Computed values

TiN(001)/m-HfO2(010)/TiN(001) stack with 3.7 excess O nm⁻² and an interstitial H (2.2 Å from the electrode's outer plane at interface 1, 9.4×10¹³ per cm²) was studied in LAK (remark: one site in one model; only its sign was checked against measurements), where its electron Schottky barrier shift (positive if the effective work function rises) equals 0.02 eV.
Within HSE06, an extra O atom at an interstitial site in a stack of amorphous Ta2O5 between TiN(001) electrodes (1.9 Å from the electrode's outer plane at interface 2, 8.6×10¹³ per cm²) (remark: one site in one model; only its sign was checked against measurements) is found to have an electron Schottky barrier shift (positive if the effective work function rises) of 0.07 eV.
Within r2SCAN, the N vacancy in TiN(001)/a-ZrO2/TiN(001) (4.2 Å inside the electrode from interface 1, at a site bonded to 6 Ti, 8.6×10¹³ per cm²) (remark: one site in one model; the oxide holds a little charge at the Fermi level; only its sign was checked against measurements) is found to have an electron Schottky barrier shift (positive if the effective work function rises) of -0.02 eV.
H replacing O in the TiN(001) / a-Al2O3 / TiN(001) stack (1.9 Å from the electrode's outer plane at interface 1, at a site bonded to 3 Al + 1 Ti, 8.6×10¹³ per cm²) was studied in r2SCAN (remark: one site in one model; includes another atom's leaving its site; includes a wider rearrangement of the stack; another form of the defect shifts it differently; only its sign was checked against measurements), where its electron Schottky barrier shift (positive if the effective work function rises) equals 0.17 eV.